Calculated properties

At the r2SCAN level, the sodium manganese neptunium nitride Na<sub>4</sub>MnNp<sub>3</sub>N<sub>8</sub> (P-1) shows an electron density of states mass of 2.2 m_e, an effective density of conduction states at 300 K of 8.2e+19 per cm³, a distance to the next conduction band of its spin of 0.11 eV, a distance to the conduction bottom of the other spin of 0.18 eV, a hole mass of 1.2 m_e and a hole density of states mass of 1.8 m_e.
At the r2SCAN level, the strontium lanthanum bismuth oxide Sr<sub>2</sub>LaBiO<sub>6</sub> (R-3) shows an electron density of states mass of 1.5 m_e, an effective density of conduction states at 300 K of 4.6e+19 per cm³, a distance to the next conduction band of 3.11 eV, a hole mass of 3.2 m_e, a hole density of states mass of 6.7 m_e and an effective density of valence states at 300 K of 4.4e+20 per cm³.
According to r2SCAN, Y<sub>4</sub>N<sub>2</sub>Te<sub>2</sub>S (C2/m) has an electron density of states mass of 2.8 m_e, an effective density of conduction states at 300 K of 1.2e+20 per cm³, a distance to the next conduction band of 1.54 eV, a hole mass of 0.38 m_e, a hole density of states mass of 0.95 m_e and an effective density of valence states at 300 K of 2.3e+19 per cm³.
At the r2SCAN level, the bismuth copper oxide BiCu<sub>2</sub>O<sub>4</sub> (I4<sub>1</sub>/a) shows an electron density of states mass of 4.9 m_e, an effective density of conduction states at 300 K of 2.7e+20 per cm³, a distance to the next conduction band of its spin of 0.28 eV, a hole mass of 2.8 m_e, a hole density of states mass of 4.2 m_e and an effective density of valence states at 300 K of 2.2e+20 per cm³.